Calculated properties

## Fm-3m PbSe(100) deposited on I-42m Ag2BaGeS4(001)
r2SCAN+rVV10 with HSE06 band edges results
band offset VBM(PbSe) − VBM(Ag2BaGeS4): 0.52 eV

## interstitial F at the Si0.5Ge0.5/Si(111) interface, 1.95×10¹⁴ cm⁻²
r2SCAN results
remark: the alloy is an ordered stand-in
ΔE_seg (bulk Si → interface): -0.02 eV
energy to transfer the dopant from the Si0.5Ge0.5 interior to the interface: -0.01 eV
impurity energy in bulk Si0.5Ge0.5 relative to bulk silicon: -0.02 eV